Task: estimate the PET-OMat-S (machine-learned potential) result for Pb₄CdSe₅ (I4/mmm).
Answer: K0 42 GPa

Task: estimate the PET-OMat-S (machine-learned potential) result for YN (Fm-3m) (on the lattice of ScN).
Answer: K0 379 GPa

Task: estimate the GFN1-xTB (tight binding) result for W₃ReS₆Se₂ (P3m1) (remark: doubtful: it relaxed to a cell whose proportions differ from the given one's by over 8%).
Answer: K0 53 GPa

Q: What does MACE-MPA-0 (machine-learned potential) give for RbLaSi₂O₆ (P4/mmm)?
A: The K0 is 198 GPa.

Q: What does PET-OMat-S (machine-learned potential) give for ZrSi5N8 (I-4) (remark: doubtful: the cell is unstable against strain in DFT)?
A: The K0 is 218 GPa.

Q: What does PET-MAD-S 1.6 (machine-learned potential) give for TiNb₅N₆ (R32)?
A: The K0 is 237 GPa.

Q: What does CHGNet 0.3.0 (machine-learned potential) give for cubic SrSnO3 (Pm-3m)?
A: The K0 is 158 GPa.

Task: estimate the rigid-ion Morse (force field) result for LiCrTiO₄ (Imma).
Answer: K0 144 GPa

Q: What does PET-OMat-S (machine-learned potential) give for CdHgSnTe₄ (I4̄)?
A: The K0 is 20 GPa.

Task: estimate the SevenNet-0 (machine-learned potential) result for Y₂InGaO₆ (P6̄m2).
Answer: K0 150 GPa

Q: What does MACE-MPA-0 (machine-learned potential) give for Sn4ZnTe5 (I4/mmm)?
A: The K0 is 37 GPa.

Task: estimate the rigid-ion Morse (force field) result for ordered Mg₀.₇₅Zn₀.₂₅O (R3̄m).
Answer: K0 173 GPa

Task: estimate the PET-OMAD-S (machine-learned potential) result for Hf₂CSi (R3̄m).
Answer: K0 156 GPa

Task: estimate the PBE result for Ir₃RhAl₄ (Im3̄m).
Answer: K0 222 GPa

Q: What does PBE+D3(BJ) give for PtS₂ (P3̄m1)?
A: The K0 is 61 GPa.

Q: What does SevenNet-0 (machine-learned potential) give for Au₅CuSn₆ (P3̄m1)?
A: The K0 is 70 GPa.

Task: estimate the PET-OMAD-S (machine-learned potential) result for In₄PAsSb₂ (R3m).
Answer: K0 48 GPa

Q: What does PBEsol give for InLiS (P4/mmm)?
A: The K0 is 37 GPa.

Task: estimate the PET-OMat-S (machine-learned potential) result for ordered In₀.₅Al₀.₅Sb (R3m).
Answer: K0 43 GPa

Task: estimate the r2SCAN result for ordered AlAs₀.₅Sb₀.₅ (P4̄m2).
Answer: K0 64 GPa

Task: estimate the MACE-MPA-0 (machine-learned potential) result for Cs₂OsCl₃Br₃ (Fmm2).
Answer: K0 8 GPa

Q: What does PBE+D4 give for ordered AlP₀.₅As₀.₅ (R3m)?
A: The K0 is 80 GPa.

Task: estimate the SevenNet-l3i5 (machine-learned potential) result for EuBi₃ (P4/mmm).
Answer: K0 46 GPa

Q: What does SevenNet-l3i5 (machine-learned potential) give for Mg₂CdZnO₄ (P4mm)?
A: The K0 is 129 GPa.